{"formula": "reconstructed OH-terminated amorphous SiO2 after addition of HF at 4.1 per nm²", "case": "recoil ejection of SiF2(OH) from the surface, T = 0 K, supercell area 1.45 nm², outward normal recoil of the whole SiF2(OH) species, with its Si atom 2.76 Å deeper than the topmost atom and 1 Si–O bond to the surface", "xc": "r²SCAN molecular dynamics", "remark": "not checked against measurements; a learned potential made the glass", "outward kinetic energy left to the SiF2(OH) once it has escaped (estimated after a recoil of 15.33 eV) [eV]": 0.08, "outward kinetic energy left to the SiF2(OH) once it has escaped (estimated after a recoil of 16.31 eV) [eV]": 2.21}